Simulation summary

With HSE06, we obtain for a neutral missing Zn atom in Sn₄ZnRu in I4/mcm (24 atoms per supercell, pure elements as reference) (remark: doubtful: it includes the strain energy of another functional's geometry) a ΔEf of 0.10 eV. With r2SCAN+D3(BJ), we obtain for neutral antisite Cu on the Rh sublattice in Cu₂RhMg in P4/mmm (32 atoms per supercell, pure elements as reference) a ΔEf of 0.32 eV. With MACE-MPA-0 (machine-learned potential), we obtain for neutral H at an interstitial site in CdSb₂O₆ in P3̄1m (27 atoms per supercell, pure elements as reference) a ΔEf of -0.35 eV. Calculations on a neutral F interstitial in KCdBiCl6 in P312 (27-atom cell, from the pure elements) with SevenNet-l3i5 (machine-learned potential) yield a ΔEf of -1.63 eV. Calculations on a neutral missing In atom (site 1 of 2) in In₃Pt₁₂Mn in P4/mmm (32 atoms per supercell, pure elements as reference) with r²SCAN (remark: doubtful: it includes the strain energy of another functional's geometry) yield a ΔEf of 2.57 eV. Calculations on neutral antisite S on the vanadium sublattice (14-fold site) in V₂S in P4/nmm (24-atom simulation cell, V-rich chemical potentials) with HSE06+D3(BJ) (remark: doubtful: it includes the strain energy of another functional's geometry) yield a ΔEf of 2.85 eV. With r2SCAN+D4, we obtain for a neutral missing S atom (next to 5 Ca and 1 Sr) in Ca₄SrS₅ in C2/m (30 atoms per supercell, pure elements as reference) a ΔEf of 5.57 eV. Calculations on a neutral missing Mo atom (site 1 of 2) in Mo₄NbTaP₆ in P6̄m2 (48 atoms per supercell, pure elements as reference) with HSE06 (remark: doubtful: it includes the strain energy of another functional's geometry) yield a ΔEf of 2.86 eV. With PET-OMAD-S (machine-learned potential), we obtain for a neutral missing Zn atom in ZnLaSi in I4̄m2 (30 atoms per supercell, pure elements as reference) a ΔEf of 0.81 eV. With PET-OMat-S (machine-learned potential), we obtain for a neutral missing I atom in BiCa₂I in R3̄m (28 atoms per supercell, pure elements as reference) a ΔEf of 3.38 eV. Calculations on neutral H at an interstitial site in Zr₄N₃ in C2/m (42-atom simulation cell, Zr-rich chemical potentials) with r2SCAN+SOC (remark: doubtful: it includes the strain energy of another functional's geometry) yield a ΔEf of -0.55 eV. Calculations on neutral antisite S on the Se sublattice (site 2 of 6) in Mo₃NbS₂Se₆ in Cm (24 atoms per supercell, pure elements as reference) with r2SCAN+D3(BJ) yield a ΔEf of -0.46 eV.